## SrPtSb2 in Cmmm
HISS results
density of states N(E) averaged over approximately EF ± 0.2 eV: 0.095 states/eV per atom
Hill shear modulus: 24.53 GPa
modulus of elasticity (Hill average): 63.77 GPa
Poisson's ratio (Voigt–Reuss–Hill average): 0.300
polycrystalline longitudinal elastic wave velocity vl: 3.297 km s⁻¹
transverse elastic wave velocity in the polycrystal: 1.763 km s⁻¹

## PdCuZn2 in Fm-3m
GGA-PBEsol results
density of states N(E) averaged over approximately EF ± 0.2 eV: 0.304 states/eV per atom
mean Fermi velocity ⟨vF⟩: 11.25 10⁵ m/s
free-carrier plasma energy averaged over all directions: 8.948 eV
mean ρ0 × λ over crystal directions: 7.093 10⁻¹⁶ Ω m²

## InMnP in P4/nmm
LDA results
atomic volume: 15.0 Å³/atom

## V2Te in P4/nmm
r²SCAN+D3(BJ) results
theoretical density: 7.124 g/cm^3
mean NN distance: 2.659 Å
a: 3.213 Å
lattice parameter c: 10.36 Å
average first-shell bond length around the V site: 2.833 Å

## YRhPdIn in F-43m
PET-OMat-S (machine-learned potential) results
remark: without LO-TO splitting
highest Γ-point phonon frequency: 172 cm-1

## TaPt2Cu in I4/mmm
EAM (force field) results
remark: doubtful: it relaxed to a cell whose proportions differ from the given one's by over 8%
K0: 211 GPa

## TaRuRh2 in P4/mmm
HSE results
min. optical phonon freq. at Γ (imag. as negative): 130.1 cm-1

## CaIrSn in P4/nmm, +3% (001) biaxial strain
r²SCAN results
a: 4.557 Å
lattice parameter c: 6.947 Å
theoretical density: 8.081 g/cm^3
mean NN distance: 2.842 Å
shortest bond length from Ir to its first coordination sphere: 2.718 Å
longest Ir bond length in the first coordination shell: 2.718 Å